Computed values

Within B3LYP, Ca2NI (#194) ((10-10) in-plane biaxial strain of +3%, no out-of-plane cell relaxation) is found to have a calculated energy gap of 3.7 eV. Ba2FeO2F2 (#139) (keeping the Sr2FeO2F2 lattice) was studied in r²SCAN-L, where its DOS near E_F (about ±0.2 eV) equals 0.271 states/eV per atom, its spin polarisation in the vicinity of the Fermi level equals -75.54 % and its largest local spin magnetic moment μ_spin equals 3.210 Bohr magnetons. Cu2InMnSe4 (#121) was studied in r²SCAN+rVV10, where its DOS near E_F (about ±0.2 eV) equals 0.361 states/eV per atom, its spin polarisation in the vicinity of the Fermi level equals 94.85 % and its largest local spin magnetic moment μ_spin equals 4.204 Bohr magnetons. Within HSE06 hybrid DFT, arsenopyrite-type IrN2 (ε = +2.4% along [010], all other strain components zero) is found to have an average distance from each atom to its closest neighbor of 1.626 Å, a minimum first-shell distance around Ir of 2.035 Å and a longest Ir bond length in the first coordination shell of 2.155 Å.